Computed values

r²SCAN+U run on CaFeCmHfO6 (F-43m, cubic) finished: absolute value of the spin moment μS at the Fe site (SOC included) = 3.98 Bohr magnetons, Cm-site μ_spin magnitude (incl. SO coupling) = 6.60 Bohr magnetons
DFT-r2SCAN run on PdSnF6 (P-31c) finished: absolute value of the spin moment μS at the Pd site (SOC included) = 1.45 Bohr magnetons
r²SCAN+rVV10 run on FrCoAmS3 (Cmcm, orthorhombic) finished: absolute value of the spin moment μS at the Co site (SOC included) = 2.26 Bohr magnetons, absolute value of the spin moment μS at the Am site (SOC included) = 5.52 Bohr magnetons, absolute value of the spin moment μS at the S site (SOC included) = 0.15 Bohr magnetons
DFT-r2SCAN run on Fe2Ni5Ir2 (C2/m, monoclinic) finished: absolute value of the spin moment μS at the Fe site (SOC included) = 3.09 Bohr magnetons, absolute value of the spin moment μS at the Ni site (SOC included) = 0.83 Bohr magnetons, absolute value of the spin moment μS at the Ir site (SOC included) = 0.42 Bohr magnetons, total spin magnetization with SOC = 10.70 μB per formula unit